Simulation summary

| formula | space group | method | remark | energy of mixing from HfSnSe4 and ZrSnSe4 in the P-1 structure [meV/atom] |
|---|---|---|---|---|
| HfZrSn2Se8 | P-1 | optB86b-vdW | doubtful: it includes the strain energy of another functional's geometry | 0.123 |